Computed values

zinc blende boron nitride, H–S defect pair (H_i–S_N), charge +1, spin 1/2, about Cs symmetry, nucleus: B with 1 H at 1.34 Å, 2 N at 1.46 Å and 1 S at 1.72 Å, with the most spin by r²SCAN on HSE06 geometries (remark: this charge is never the stable one; in a test radical the isotropic part was over 25% off the all-electron value) → isotropic component of the boron-11 hyperfine interaction 87.4 MHz, axial part b of the boron-11 hyperfine tensor (where A∥ = a + 2b) 45.9 MHz